Compound & Symmetry & Case & Method & Remark & Result \\
\hline
beta-Ga2O3 & C2/m & Ge on Ga's site next to Mg on Ga's site, in its lowest form at each charge & DD-r2SCAN & the supercell may bias an open shell's anisotropy; not checked against measurements & slope of defect formation energy vs. (001) biaxial tensile strain, charge state +1, Fermi level at VBM -100 meV/%; formation energy change per unit tensile strain under [100] uniaxial stress, q = +1, E_F at the valence band maximum -47 meV/% \\
α-cristobalite SiO2(101) with 4.9 single silanols per nm² & - & band of the O-H stretch of hydrogen-bonded OH bonded to Hf and Si (one mode per cell) at the reacting site before the step O-HfI3* + H2S → O-HfI2(SH)* + HI (earlier: HfI4 binds at O-H and loses I as HI), 1.6 nm² cell & GGA-PBEsol & such values missed their lab check in r2SCAN+rVV10 & harmonic frequency ω 3184 cm-1 \\
Co & P63/mmc & in shear on (10-10) along [0001], other stresses relaxed & RPBE & - & τ_true at shear strain γ = 1.4% 1.27 GPa; τ_true at shear strain γ = 3.5% 3.11 GPa; τ_true at shear strain γ = 5.2% 4.51 GPa; τ_true at shear strain γ = 6.1% 5.10 GPa; τ_true at shear strain γ = 7% 5.58 GPa; τ_true at shear strain γ = 8.8% 5.80 GPa \\
near-interface Ga vacancy, Al2O3 on As-terminated (001) In0.5Ga0.5As & - & 5.4 Å into the In0.5Ga0.5As from interface 1, the upper As-terminated (001) face of In0.5Ga0.5As against Al2O3 & r²SCAN & one site in one model; one charge is only metastable; the defect moves or rebonds away from this site; the same calculation in HSE06 missed its lab check & thermodynamic charge transition level ε(+3/+2) referenced to the In0.5Ga0.5As valence band maximum -0.12 eV; thermodynamic charge transition level ε(+3/+1) referenced to the In0.5Ga0.5As valence band maximum -0.31 eV; thermodynamic charge transition level ε(+2/+1) referenced to the In0.5Ga0.5As valence band maximum -0.50 eV; thermodynamic charge transition level ε(+1/0) referenced to the In0.5Ga0.5As valence band maximum 0.57 eV; thermodynamic charge transition level ε(+1/-3) referenced to the In0.5Ga0.5As valence band maximum 0.34 eV \\
amorphous In-Ga-Zn oxide (In:Ga:Zn = 5:1:6) & - & O atom (bonded to 3 In and 1 Zn; 3.24 Å from the defect) at an O vacancy with one H 3.2 Å away (charge -1; as H on metal; the missing O was bonded to 1 In, 1 Ga and 1 Zn; the metals nearest to the vacant site are In at 1.7 Å, In at 2.0 Å, In at 2.3 Å, Zn at 2.3 Å and Zn at 3.7 Å) & HSE06 on r2SCAN geometries & such values missed their lab check; a learned potential made the glass; the structure isn't a minimum in HSE06; metals trap two of the electrons, and in HSE06 such forms are almost never as stable as charge +1 & ¹⁷O NMR quadrupolar coupling parameter C_Q -2.62 MHz \\
pristine InP (110) facet & - & O atom (bonded to H and C; donating an H bond to O) of intact adsorbed hexafluoroacetylacetone (enol), coverage 0.68 per nm² & r2SCAN+rVV10 & - & bond distance R(O–H) 0.99 Å; bond distance R(O–C) 1.39 Å; donated H-bond length (H···O) 1.65 Å; z coordinate relative to the highest non-hydrogen atom of the slab without adsorbate 1.2 Å \\
TiTaN2 & I41/amd & Zn migration by the interstitial mechanism, an ordered alloy & r²SCAN & - & Bader atomic charge of zinc in the transition-state configuration 0.81 e; Zn magnetic moment at the saddle point 0 μ_B; V_rel (saddle point) 20.8 Å³; minimum Zn-N distance at the transition state 1.83 Å; minimum Zn-Ti distance at the transition state 2.17 Å \\
the reaction CH2NH2* → CH2NH* + H* on Al/Cu-terminated η2-CuAl(001) (axes b < c < a) & - & - & harmonic transition-state theory on rev-vdW-DF2 & this method missed its lab check on barriers & log10 of the forward rate constant in s⁻¹ at 200 °C 3.2; log10 of the forward rate constant in s⁻¹ at 300 °C 5.0; log10 of the forward rate constant in s⁻¹ at 400 °C 6.2; log10 k_b (s⁻¹ per site, unit coverages) at 300 °C 5.4 \\